First-principles data

formula  system  method  remark  result
gas-phase reaction CH3CHO → CH3CO + H  -  r2SCAN+rVV10//PBE0-D3(BJ)  not checked against measurements  enthalpy of reaction at 298 K 356.7 kJ/mol
the gas-phase reaction Mg(OiPr)2 → Mg(OH)(OiPr) + propene  -  PBE0-D3(BJ)  not checked against measurements  enthalpy of reaction at 298 K 67.3 kJ/mol; molar reaction entropy Δ_rS_m at 298 K and 1 bar 183 J/(mol K)
gas-phase reaction Rh(Me-amd)3 + H2 → RhH(Me-amd)2 + HMe-amd  Me-amd: N,N'-dimethylacetamidinato  ωB97M(2)//PBE0-D3(BJ)  not checked against measurements  enthalpy of reaction at 298 K 50.6 kJ/mol
the gas-phase reaction CH3N(CH3)CHCHN(CH3)CH3 → CH3N(CH3)CCH + HN(CH3)2  -  PBE0-D3(BJ)  not checked against measurements  enthalpy of reaction at 298 K 174.9 kJ/mol; ΔrS at 298 K, 1 bar 195 J/(mol K)
H + HfF4 → HF + HfF3 (abstraction, gas phase)  -  r2SCAN-D4//ωB97X-D3(BJ)  the same calculation in ωB97M-V missed its lab check on transition metals' reaction enthalpies; strong spin-orbit coupling is left out  ΔH_rxn at 298 K 100.9 kJ/mol
gas-phase reaction Al(hfac)I2 → AlI2 + hfac  hfac: hexafluoroacetylacetonate  PBE0-D3(BJ)  not checked against measurements  enthalpy of reaction at 298 K 532.5 kJ/mol; ΔrS at 298 K, 1 bar 227 J/(mol K)
gas-phase reaction Al(CH3CH(CH3)O)I2 → AlHI2 + CH3C(CH3)O  -  ωB97M-V//PBE0-D3(BJ)  not checked against measurements  enthalpy of reaction at 298 K 179.5 kJ/mol
the gas-phase ligand exchange RuOF4 + BH3 → RuH(O)F3 + BH2F  -  CCSD(T)//ωB97X-D3(BJ)  not checked against measurements; a species has a lower, rearranged form  ΔH_rxn at 298 K -190.5 kJ/mol
gas-phase reaction Sn(iPr)(NMe2)3 + HF → SnF(NMe2)3 + C3H8  -  ωB97M-V//PBE0-D3(BJ)  not checked against measurements  enthalpy of reaction at 298 K -86.4 kJ/mol; reaction Gibbs free energy at 298 K and 1 bar -97 kJ/mol; reaction Gibbs free energy at 500 K and 1 bar -104 kJ/mol; reaction Gibbs free energy at 700 K and 1 bar -111 kJ/mol
gas-phase reaction HfI4 + cyclo[NHSiH2NHSiH2] → Hf(NHSiH2NHSiH2I)I3  second reactant: a molecular model of a silazane ring of two Si; surface modeled: silicon nitride  ωB97M-V//ωB97X-D3(BJ)  not checked against measurements; the new group bends back onto the metal, which a surface may not allow; a structure keeps a stray imaginary mode  ΔH_rxn at 298 K -107.5 kJ/mol; ΔG_rxn (100 °C, 1 bar) -47.4 kJ/mol; ΔG_rxn (200 °C, 1 bar) -30.3 kJ/mol; ΔG_rxn (300 °C, 1 bar) -13.3 kJ/mol; ΔG_rxn (400 °C, 1 bar) 3.6 kJ/mol
gas-phase silylation MoO2(acac)2 + Si2H6 → MoO2(SiH3)(acac) + SiH3OC(CH3)(CHC(CH3)(O))  acac: acetylacetonate  ωB97M-V//ωB97X-D3(BJ)  not checked against measurements; a species has a lower, rearranged form  ΔH_rxn at 298 K 49.5 kJ/mol; ΔG_rxn (100 °C, 1 bar) 35.0 kJ/mol; ΔG_rxn (200 °C, 1 bar) 31.2 kJ/mol; ΔG_rxn (300 °C, 1 bar) 27.4 kJ/mol; ΔG_rxn (400 °C, 1 bar) 23.7 kJ/mol
gas-phase reaction IrH(CO)4 → Ir(CO)4 + H  -  optB88-vdW//PBE0-D3(BJ)  not checked against measurements  enthalpy of reaction at 298 K 291.0 kJ/mol
the gas-phase reaction ZnHPh → Zn + C6H6  -  ωB97M-V//PBE0-D3(BJ)  not checked against measurements  enthalpy of reaction at 298 K -35.1 kJ/mol; reaction Gibbs free energy at 298 K and 1 bar -63 kJ/mol; reaction Gibbs free energy at 500 K and 1 bar -81 kJ/mol; reaction Gibbs free energy at 700 K and 1 bar -99 kJ/mol
gas-phase reaction of Rh(CH2CHCH2)(CO) with Si2H6 giving the oxidative-addition product Rh(CH2CHCH2)(SiH3)2(CO)  -  PBE0-D3(BJ)//ωB97X-D3(BJ)  the same calculation in ωB97M-V missed its lab check on transition metals' reaction enthalpies; the bond is only partly broken in the product  ΔH_rxn at 298 K -176.6 kJ/mol
H + ZrCl4 → HCl + ZrCl3 (abstraction, gas phase)  -  r2SCAN-D4//ωB97X-D3(BJ)  the same calculation in ωB97M-V missed its lab check on transition metals' reaction enthalpies  ΔH_rxn at 298 K 55.4 kJ/mol
vapor-phase conversion of MoO2F2 and Al(CH3)2Cl into MoO2ClF and Al(CH3)2F by exchange of ligands  -  PW6B95-D3(BJ)//ωB97X-D3(BJ)  not checked against measurements  ΔH_rxn at 298 K -25.9 kJ/mol
gas-phase reaction IrH(PF3)4 + NH3 → Ir(NH2)(PF3)4 + H2  -  PBE0-D3(BJ)  not checked against measurements; a species has a lower, rearranged form  enthalpy of reaction at 298 K 132.5 kJ/mol; molar reaction entropy Δ_rS_m at 298 K and 1 bar -26 J/(mol K)
gas-phase reaction WO2Cl2 + SiH3N(CH3)2 → WO2(N(CH3)2)Cl + SiH3Cl  -  CCSD(T)//ωB97X-D3(BJ)  not checked against measurements  ΔH_rxn at 298 K -36.7 kJ/mol
the gas-phase reaction Al(hfac)(CH3)2 → Al(CF2C(O)CHC(CF3)O)(CH3) + CH3F  hfac: hexafluoroacetylacetonate  RPBE//PBE0-D3(BJ)  not checked against measurements  enthalpy of reaction at 298 K 113.7 kJ/mol
the gas-phase silylation WF6 + SiH4 → W(SiH3)F5 + HF  -  r2SCAN-D4//ωB97X-D3(BJ)  not checked against measurements  ΔH_rxn at 298 K 179.7 kJ/mol
the gas-phase oxidative addition Rh(acac) + NH3 → RhH(acac)(NH2)  acac: acetylacetonate  r2SCAN-D4//ωB97X-D3(BJ)  the same calculation in ωB97M-V missed its lab check on transition metals' reaction enthalpies; a ground state's spin is unsure  ΔH_rxn at 298 K -126.1 kJ/mol
gas-phase reaction Ge(iBu)4 → GeH(iBu)3 + Me2C=CH2  -  ωB97M-V//PBE0-D3(BJ)  not checked against measurements  enthalpy of reaction at 298 K 101.9 kJ/mol; reaction Gibbs free energy at 298 K and 1 bar 41 kJ/mol; reaction Gibbs free energy at 500 K and 1 bar -2 kJ/mol; reaction Gibbs free energy at 700 K and 1 bar -46 kJ/mol
the gas-phase reaction Se(OEt)2 + NH3 → Se(NH2)(OEt) + EtOH  -  PBE0-D3(BJ)  not checked against measurements  enthalpy of reaction at 298 K -7.4 kJ/mol; molar reaction entropy Δ_rS_m at 298 K and 1 bar 27 J/(mol K)
gas-phase reaction SiH4 → SiH2 + H2  -  PBE0-D3(BJ)  -  enthalpy of reaction at 298 K 251.0 kJ/mol; molar reaction entropy Δ_rS_m at 298 K and 1 bar 133 J/(mol K)
gas-phase reaction ZrCl4 + NH3 → ZrCl3(NH2) + HCl  -  ωB97M-V//PBE0-D3(BJ)  not checked against measurements  enthalpy of reaction at 298 K 75.2 kJ/mol; reaction Gibbs free energy at 298 K and 1 bar 66 kJ/mol; reaction Gibbs free energy at 500 K and 1 bar 59 kJ/mol; reaction Gibbs free energy at 700 K and 1 bar 52 kJ/mol
AlF2 + CH3F abstraction channel of the gas-phase AlF3 + CH3 reaction  -  r2SCAN-D4//ωB97X-D3(BJ)  -  ΔH_rxn at 298 K 187.3 kJ/mol
the gas-phase reaction GeH3(OMe) → GeH4 + HCHO  -  CCSD(T)//PBE0-D3(BJ)  not checked against measurements  enthalpy of reaction at 298 K 100.1 kJ/mol
gas-phase oxidative addition Ir(MeCp) + Si2H6 → Ir(MeCp)(SiH3)2  -  CCSD(T)//ωB97X-D3(BJ)  the same calculation in ωB97M-V missed its lab check on transition metals' reaction enthalpies; strong spin-orbit coupling is left out  ΔH_rxn at 298 K -365.3 kJ/mol
the gas-phase reaction Ir(CH2CHCH2)(CO)3 → Ir(CH2CHCH2)(CO)2 + CO  -  r2SCAN+rVV10//PBE0-D3(BJ)  not checked against measurements  enthalpy of reaction at 298 K 92.0 kJ/mol
gas-phase reaction SiF3(OiPr) → SiHF3 + Me2CO  -  CCSD(T)//PBE0-D3(BJ)  not checked against measurements  enthalpy of reaction at 298 K 167.6 kJ/mol
gas-phase protolysis Co(acac)2 + N2H4 → Co(NH2NH)(acac) + Hacac  Hacac: acetylacetone (enol), acac: acetylacetonate  PW6B95-D3(BJ)//ωB97X-D3(BJ)  the same calculation in ωB97M-V missed its lab check on transition metals' reaction enthalpies; a ground state's spin is unsure  ΔH_rxn at 298 K 138.5 kJ/mol
gas-phase reaction GeMe3(NiPr2) → GeHMe3 + iPrN=CMe2  -  CCSD(T)//PBE0-D3(BJ)  not checked against measurements  enthalpy of reaction at 298 K 71.4 kJ/mol